First-principles data

When hcp magnesium is calculated with r2SCAN, the ρ is 1.79 g/cc, the energy relative to the most stable decomposition products is -1 meV atom⁻¹, the atomisation energy per atom is 1.71 eV/atom and the N(EF) is 0.37 per eV per atom. Experimentally, it has a density of 1.745 g/cm³ (hcp, 293 K) and a cohesive energy of 36 kcal/mol (0 K, sublimation energy).